Simulation summary

Within MN15-L, a neutral Au-on-Ag antisite (Au$_\text{Ag}$) (6-fold site) in AuAg$_3$S$_2$ (space group C2/c, #15) (24 atoms per supercell) is found to have a calculated largest energy gap near the Fermi level of 1.281 eV and a calculated energy gap between occupied and unoccupied states of 1.281 eV.
Within DFT-r2SCAN, Mo substituting for Cr (Mo$_\text{Cr}$) (site 1 of 2) in Cr$_2$BiAgO$_8$ (space group I$\bar{4}$, #82) (1/8 substitution) is found to have a cell parameter a of 5.098 Å, a c of 11.63 Å, a mean distance between the dopant and its 4 nearest neighbours of 1.775 Å and a change in cell volume per atom of 1.158 %.
A thin (110)-oriented layer of IrSr$_2$ (approximately 8 Å thick, with Pt on the outermost Ir sites) was studied in DFT-HSE06 (remark: doubtful), where its density of states within about 0.2 eV of the Fermi energy equals 0.493 states/eV per atom.
GaAu$_2$Mn (space group Fm$\bar{3}$m, #225) was studied in DFT-r2SCAN, where its E$_f$ equals -0.23 eV/atom.
The (010) surface plane of ordered ScSe$_{0.8}$S$_{0.2}$ (space group Immm, #71) (film thickness 5.3 Å) was studied in DFT-r2SCAN, where its E$_{surf}$ equals 0.38 J m-2.
Within DFT-HSE06, the (110) surface plane of Au$_4$PtY$_5$ (space group P4/mmm, #123) (film thickness 10.0 Å) is found to have a density of states within about 0.2 eV of the Fermi energy of 0.655 states/eV per atom.
Within r2SCAN+D3(BJ), a neutral S-on-Sn antisite (S$_\text{Sn}$) (site 1 of 4) in Sn$_4$S$_3$Se$_2$Te$_3$ (space group P3m1, #156) (vs. pure elements, 36 atoms/cell) is found to have a defect formation enthalpy ΔH$_f$ of 1.31 eV.
Re substituting for Nb (Re$_\text{Nb}$) in Nb$_2$SrBa$_3$O$_9$ (space group P$\bar{3}$m1, #164) (x_Re = 16.7%) was studied in DFT (LDA), where its net μ$_{spin}$ per cell equals 2 Bohr magnetons and its maximum site-projected spin moment equals 1.141 Bohr magnetons.
Within EV93, the (100) surface of Li2HgSiSe4 (space group I-42m) (5.7 Å film) is found to have an electron affinity (EA) of 3.51 eV.
Within r2SCAN+SOC, Mo$_5$W$_2$Nb (space group I4/mmm, #139) is found to have a density of states within about 0.4 eV of the Fermi energy of 0.464 states/eV per atom.
Within DFT-HSE06, Ge substituting for Pb (Ge$_\text{Pb}$) (6-fold site) in Pb$_2$O$_3$ (space group R$\bar{3}$, #148) (1/16 substitution) is found to have a calculated largest energy gap near the Fermi level of 2.157 eV and a calculated energy gap between occupied and unoccupied states of 2.157 eV.
An atomically thin sheet of PbAt$_2$ (space group R$\bar{3}$m, #166) (3 ML) was studied in LAK, where its electron affinity (EA) equals 3.79 eV.
Within DFT-PBEsol, In substituting for Sn (In$_\text{Sn}$) in SnNbTi$_2$ (space group Fm$\bar{3}$m, #225) (1/8 substitution) is found to have an energy of substitution of 0.67 eV.
Within AM05, Mg substituting for vanadium (Mg$_\text{V}$) in rhombohedral V$_2$O$_3$ (x_Mg = 25%) is found to have a density of states within about 0.4 eV of the Fermi energy of 0.622 states/eV per atom, a near-E$_F$ spin polarization of 85.28 %, a net μ$_{spin}$ per cell of 4.975 Bohr magnetons and a maximum site-projected spin moment of 1.615 Bohr magnetons.
A neutral Te vacancy (site 1 of 2) in Y8Sb3PTe4 (space group R-3m) (32-atom cell) was studied in DFT (LDA), where its density of states within about 0.4 eV of the Fermi energy equals 0.482 states/eV per atom.
The (11$\bar{2}$0) surface plane of Na$_6$AsBi (space group P$\bar{6}$m2, #187) (film thickness 5.2 Å) was studied in HISS, where its electron affinity (EA) equals 2.24 eV.
ordered Hf$_{0.5}$Zr$_{0.5}$S$_3$ (space group Pm, #6) was studied in HSE06+D3(BJ), where its mean atomic volume equals 19.5 Å³/atom.
The (001) surface plane of CaBaSb (space group P4/nmm, #129) (film thickness 17.6 Å) was studied in DFT-HSE06, where its work function Φ equals 2.21 eV.
Sn substituting for In (Sn$_\text{In}$) (next to 2 In and 8 Sb) in In$_6$AsSb$_5$ (space group P4mm, #99) (1/12 substitution) was studied in HSE03 (remark: doubtful), where its density of states within about 0.4 eV of the Fermi energy equals 0.418 states/eV per atom.
IrCo2Ni (space group P4/mmm) was studied in DFT-PBEsol, where its E$_f$ equals 0.04 eV/atom.
The (010) surface plane of Au$_2$Ca$_3$Sr$_4$ (space group C2/m, #12) (film thickness 8.3 Å) was studied in r2SCAN+D4, where its density of states within about 0.2 eV of the Fermi energy equals 0.884 states/eV per atom.
Within DFT-PBEsol, the (100) surface plane of ordered Ta$_3$W$_{0.5}$Mo$_{0.5}$ (space group I4/mmm, #139) (film thickness 9.1 Å) is found to have a density of states within about 0.2 eV of the Fermi energy of 0.959 states/eV per atom.
Zr substituting for Ta (Zr$_\text{Ta}$) in W$_7$Ta (space group P$\bar{4}$m2, #115) (1/4 substitution) was studied in r2SCAN+SOC, where its density of states within about 0.4 eV of the Fermi energy equals 0.497 states/eV per atom.
A neutral vacant O site (Va$_\text{O}$) (3-fold site) in Hf$_2$BiNaO$_6$ (space group C2/m, #12) (vs. pure elements, 30 atoms/cell) was studied in DFT-HSE06 (remark: doubtful: it includes the strain energy of another functional's geometry), where its defect formation enthalpy ΔH$_f$ equals 4.45 eV.